Simulation summary

According to RPBE ΔSCF on r2SCAN+rVV10 geometries, a surface Ru atom (bonded to H, 6 Al and 4 Ru, and to C of the adsorbate; 0.1 Å above the adsorbate-free surface's top heavy atom) beside reacted SiMe3(OMe) (split into C3H9OSi (on Al and Ru) and CH3 (on Al and Ru)) on clean (110) surface of RuAl (surface concentration Γ = 1.00 nm⁻²) (remark: its lab check passed, but had no case like this; other products may be lower) has a core-level Ru 3d5/2 binding-energy shift (relative to the substrate's own line) of 0.09 eV.